When the reaction MoCp(CO)2(NO)* → MoCp(CO)2* + NO* on Mo(110) precovered with 9.1 CO per nm² (surface cell area 1.75 nm²) is calculated with harmonic transition-state theory on RPBE//rev-vdW-DF2 (remark: an adsorbed state may be short-lived; the barrier may be too high, as the path starts above the reactants' lowest state; the saddle has no imaginary mode on a rigid slab; a lower path, on which other bonds change too, may exist; may be too fast, as any rise to the separated fragments isn't counted), the base-10 logarithm of the forward reaction rate constant in s⁻¹ at 200 °C is -6.0, the base-10 logarithm of the forward reaction rate constant in s⁻¹ at 300 °C is -2.5 and the base-10 logarithm of the forward reaction rate constant in s⁻¹ at 400 °C is -0.1. When MoOCl4 on Si-terminated Mo3Si(110) with 7.4 Cl atoms per nm² preadsorbed (surface cell area 1.35 nm²) is calculated with rev-vdW-DF2 (remark: this method missed its lab check on clean surfaces; the layer rearranges into a higher form than its reference, and a lower one may exist), the E_ads (negative if bound) is -1.12 eV. When the C_Si-B_Si complex in 3C-CSi (F-43m) (most favourable atomic arrangement for each defect charge) is calculated with DD-r2SCAN (remark: the pair may not be bound; not checked against measurements), the (0/−1) acceptor level above the valence band is 1.13 eV, the pressure coefficient of the (0/-1) charge transition level with respect to the valence band edge is -15 meV/GPa and the ∂(E_CBM − ε(0/-1))/∂P is 13 meV/GPa. When one Ne atom in non-crystalline SnO2 (most favorable site in one cell, center to nearest glass atom 2.7 Å before insertion, shortest contact after insertion 2.73 Å for Ne–O, no thermal motion) is calculated with r2SCAN+rVV10 (remark: a learned potential made the glass), the atoms-in-molecules (AIM) charge on neon is -0.03 e, the largest single-atom displacement of the glass network is 0.04 Å and the glass deformation energy E_def is 0.01 eV.